Computed values

[r2SCAN+rVV10] Ba2ZrTiS6 (space group Cm): density = 4.14 g/cm³, energy above competing phases = 43 meV/atom, cohesive energy = 5.39 eV/atom
[r2SCAN meta-GGA] HfZr2N2S (space group P63/mmc): magnetic moment = 0.00 μB/atom
[r2SCAN+rVV10] TlLaTe2 (space group R-3m): bulk modulus = 33 GPa
[r2SCAN meta-GGA] Zr6N5 (space group C2/m), (131) surface: surface energy = 1.56 J/m2